- monoclinic hafnium oxide [P21/c], substitutional nitrogen impurity at the oxygen site next to a substitutional tin impurity at the hafnium site, charge -1, on the O site with 4 Hf at 2.14 to 2.25 Å, atom: Hf with 6 O at 2.06 to 2.26 Å and 1 N at 2.19 Å, 2.2 Å from the defect: r2SCAN ground-state q_Bader(Hf) 2.61 e, change in Hf Bader charge relative to the perfect crystal -0.04 e